Calculated properties

We ran r2SCAN on the TiWSiGe$_{3}$ (1 0 0) surface (C2) (6.3 Å thick film) and found that its surface energy is 1.6 J/m².

We ran optB88-vdW on the (010) surface of Ba2Cu2BiS5 (C2/m) (6.0 Å film) (remark: doubtful: it includes the strain energy of another functional's geometry) and found that its surface energy is 0.8 J/m².

When the CuMgP (10$\bar{1}$0) surface (P6$_{3}$mc) (6.8 Å thick film) is calculated with PET-OMat-S (machine-learned potential), the surface energy is 1.1 J/m².

We ran BEEF-vdW on the AlPt$_{5}$ (0 1 0) surface (Cmmm) (5.8 Å thick film) and found that its surface energy is 1.6 J/m².